First-principles data

TiPt3 (Pmmn) was studied in PET-OMat-S (machine-learned potential), where its ΔHf equals -0.83 eV per atom.

Ba2Ti13O22 (Cmce) was studied in r²SCAN, where its ΔHf equals -3.24 eV per atom.

Within GGA-PBEsol, Na3VSSe3 (R3m) is found to have a ΔHf of -0.86 eV per atom.

Within r²SCAN, NbFeGa5 (P4/mmm) is found to have a ΔHf of -0.14 eV per atom.